## W deposition reaction WOCl<sub>4</sub>(g) + 4/3 NH<sub>3</sub>(g) → W(s) + 2/3 N<sub>2</sub>(g) + 1/2 O<sub>2</sub>(g) + 4 HCl(g)
ωB97M-V with measured sublimation enthalpies results
remark: this method missed its lab check
298 K reaction enthalpy: 3.36 eV